Simulation summary

DFT-PBEsol predicts that monoclinic CdMnSe2 (Cm) ((001) in-plane biaxial strain of +1.6%) has an electron effective mass m* of 0.14 m0.
MS0 predicts that orthorhombic In2Al3As3Sb2 (Imm2) has an electron effective mass m* of 0.09 m0.
r2SCAN+D3(BJ) gives monoclinic I2Br (C2) (uniaxially strained by -0.5% along [100]) an electron effective mass m* of 0.80 m0.
HLE17 predicts that monoclinic ordered Cs0.5Rb0.5O (C2/c) (cell parameters taken from CsKO2) (remark: doubtful) has an electron effective mass m* of 1.24 m0.
r2SCAN+D3(BJ) predicts that orthorhombic ClF5 (Cmc21) (remark: doubtful: two programs disagree under rev-vdW-DF2) has an electron effective mass m* of 6.19 m0.
DFT-PBEsol gives rhombohedral RbAuF6 (R-3) (remark: doubtful) an electron effective mass m* of 4.60 m0.
rVV10 gives monoclinic C2H6Cd (P21/c) an electron effective mass m* of 0.89 m0.
DFT-r2SCAN gives orthorhombic BaCa4Bi2O2 (Pmm2) an electron effective mass m* of 0.19 m0.